{"formula": "ordered Hf0.75Zr0.25S1.5Se0.5", "sg": "Cm, No. 8", "xc": "vdW-DF-C09", "remark": "doubtful: it includes the strain energy of another functional's geometry", "heat of formation [eV atom⁻¹]": -1.8}
{"formula": "CoCuPt", "sg": "F-43m, No. 216", "xc": "PET-OMat-S (machine-learned potential)", "heat of formation [eV atom⁻¹]": 0.4}
{"formula": "MnTbSi", "sg": "Pnma, No. 62", "xc": "GGA-PBE", "heat of formation [eV atom⁻¹]": -0.5}
{"formula": "LiMo3S6", "sg": "P-3m1", "xc": "LAK", "remark": "doubtful: it includes the strain energy of another functional's geometry", "heat of formation [eV atom⁻¹]": -0.7}
{"formula": "Ga5In2N2Sb5", "sg": "Cm, No. 8", "xc": "PBE+D4", "heat of formation [eV atom⁻¹]": 0.0}
{"formula": "CrWNb2N4", "sg": "Amm2, No. 38", "xc": "GGA-PBE", "remark": "doubtful: it includes the strain energy of another functional's geometry", "heat of formation [eV atom⁻¹]": -1.0}
{"formula": "ordered HTa0.5Nb0.5O3", "sg": "R32, No. 155", "xc": "LDA", "heat of formation [eV atom⁻¹]": -2.4}
{"formula": "Hf2ScLaO7", "sg": "C2/c, No. 15", "case": "C2 order with 33% unlike pairs", "xc": "SevenNet-0 (machine-learned potential)", "heat of formation [eV atom⁻¹]": -3.5}
{"formula": "VTaGe2", "sg": "R-3m", "xc": "optB88-vdW", "remark": "doubtful: it includes the strain energy of another functional's geometry", "heat of formation [eV atom⁻¹]": 0.1}
{"formula": "GaInNAs", "sg": "P3m1, No. 156", "xc": "PET-OMat-S (machine-learned potential)", "heat of formation [eV atom⁻¹]": 0.2}
{"formula": "kesterite SnHgCu2S4", "xc": "GGA-PBE", "heat of formation [eV atom⁻¹]": -0.3}
{"formula": "HfNbP2", "sg": "P-3m1", "case": "P-3m1 order with 25% unlike pairs", "xc": "GGA-PBE", "remark": "doubtful: it includes the strain energy of another functional's geometry", "heat of formation [eV atom⁻¹]": -1.0}
{"formula": "ordered Ge0.75Si0.25O2", "sg": "Cc, No. 9", "xc": "LDA", "heat of formation [eV atom⁻¹]": -2.2}
{"formula": "MnZnS2", "sg": "P-6m2", "xc": "GGA-PBEsol", "heat of formation [eV atom⁻¹]": -0.5}
{"formula": "MoGeSi", "sg": "I4mm, No. 107", "xc": "GGA-PBE", "heat of formation [eV atom⁻¹]": -0.2}
{"formula": "RuMgAs2", "sg": "R3m, No. 160", "xc": "r²SCAN", "remark": "doubtful: it includes the strain energy of another functional's geometry", "heat of formation [eV atom⁻¹]": 0.0}